Calculated properties

Co1 La2 Ni1 O6 (space group R-3) was studied in hybrid DFT (HSE06), where its calculated energy band gap equals 1.70 eV.